Computed values

| compound | space group | case | theory | ionization potential [eV] |
|---|---|---|---|---|
| YAgSe2 | P-421m | (001) surface, 4.3 Å film | DFT-HSE06 | 6.47 |
| NiTaO₄(110) slab | I4₁md | slab thickness = 7.0 Å | SOGGA | 7.06 |
| Na₂ZnPH(100) slab | P2₁/m | slab thickness = 12.0 Å | vdW-DF3-opt1 | 2.42 |
| Al₃As₂Sb(010) slab | Pmn2₁ | slab thickness = 12.4 Å | DFT-r2SCAN | 5.27 |
| Mg3Zn3S5Se | Cm | (010) surface, 17.7 Å film | DFT-r2SCAN | 6.32 |
| SrTeO₄(001) slab | C2/c | slab thickness = 4.1 Å | DFT-PBEsol | 5.82 |
| Pb₃SSeTe(100) slab | C2/m | slab thickness = 13.0 Å | HISS | 4.85 |
| TiP₂O₆F₂ | P3̄m1 | two-dimensional (2D) nanosheet, 3-layer | DFT (LDA) | 8.02 |
| ZnInAsSe(112̄0) slab | R3m | slab thickness = 4.2 Å | DFT-HSE06 | 5.90 |
| GaAl3P2As2 | P3m1 | (11-20) surface, 7.9 Å film | DFT-r2SCAN | 5.80 |
| ordered In₀.₅Ga₀.₅As(100) slab | P4̄m2 | slab thickness = 14.5 Å | r²SCAN+D3(BJ)-ATM | 5.00 |
| Cs2CaF4 | I4/mmm | (001) surface, 7.4 Å film | DFT (LDA) | 6.03 |
| WMoS4 | Cmm2 | sheet, 4 layers | rVV10 | 5.39 |
| Ca₂MnI₆ | - | neutral antisite manganese on the calcium sublattice in a sheet, 36 atoms per supercell | r²SCAN+rVV10 | 6.41 |
| CdHgOSe(100) slab | Pca2₁ | slab thickness = 6.7 Å | DFT-r2SCAN | 5.65 |
| Ca5ZnO6 | C2/m | (010) surface, 5.0 Å film | DFT-HSE06 | 3.64 |